Computed values

At the rev-vdW-DF2 level, the band of the bend of SiH bonded to Ge (one mode per cell) at the reacting site after the step SiH3* → SiH* + H2(g) (at two bonded surface atoms (Ge-SiH3 and Ge-H)) on otherwise H-covered Ge(110) (1.4 nm² cell) (remark: not checked against measurements; the product may have lower forms) shows a per-cell infrared absorption intensity for light polarized normal to the surface of 0.2 km/mol. At the DFT-PBEsol level, the band of the rock of CH3 bonded to N (mixed with the rock of CH3 bonded to C; the higher in wavenumber of 2 such; 2 modes per cell) at the reacting site after the step Si-H* + Hf(NEtMe)4 → Si-Hf(NEtMe)3* + HNEtMe on Si(100)-(2×1) with the dangling bond of each dimer atom saturated by H (supercell cross-section 1.2 nm²) (remark: not checked against measurements; the product may have lower forms) shows a per-cell infrared absorption intensity for light polarized normal to the surface of 20 km/mol. According to rev-vdW-DF2, the band of the Si-O stretch of OH bonded to Si (mixed with the motion of the slab's own bonds; Si-O stretch of O bonded to Hf and Si; one mode per cell) at the reacting site before the step O-H* + (O)2HfCl2* → (O)3HfCl* + HCl (earlier: HfCl4 binds at O-H and loses Cl as HCl, then the grafted group loses Cl as HCl to another O-H) on amorphous SiO2 surface model (OH coverage = 4.1 nm⁻²) (supercell cross-section 1.5 nm²) (remark: not checked against measurements; one small patch, and a learned potential made the glass) has a per-cell infrared absorption intensity for light polarized normal to the surface of 0.8 km/mol. At the DFT-PBEsol level, the band of the bend of NH bonded to two Si (the lower in wavenumber of 2 such; one mode per cell) at the reacting site before the step N-H* + SiMe2(NMe2)2 → N-SiMe(NMe2)2* + CH4 on β-Si3N4(0001) with 6.0 NH2 and 6.0 NH per nm² (1.5 nm² cell) (remark: not checked against measurements; less sure, as it couples to atoms that were held) shows a per-cell infrared absorption intensity for light polarized normal to the surface of 15 km/mol. According to DFT-PBEsol, the band of the O-H stretch of OH bonded to two Al (the lower in wavenumber of 2 such; one mode per cell) at the reacting site before the step O-H* + SiMe2(NMe2)2 → O-SiMe2(NMe2)* + HNMe2 on hydroxylated α-Al2O3(0001), with 15.3 bridging OH per nm² (1.4 nm² cell) (remark: not checked against measurements; rough, from few k-points) has an integrated IR absorption intensity per cell, summed over both in-plane polarisations of 27 km/mol. At the rev-vdW-DF2 level, the band of the rock of CH3 bonded to Si (mixed with the antisymmetric Si-C stretch of CH3 bonded to Si; the 3rd highest in wavenumber of 3 such; 3 modes per cell) at the reacting site after the step O-H* + SiMe3(NMe2) → O-SiMe3* + HNMe2 on hydroxylated monoclinic HfO2(-111), with 2.3 terminal OH and 2.3 bridging OH per nm² (1.3 nm² cell) (remark: not checked against measurements; the product may have lower forms) shows a per-cell infrared absorption intensity for light polarized normal to the surface of 0.4 km/mol.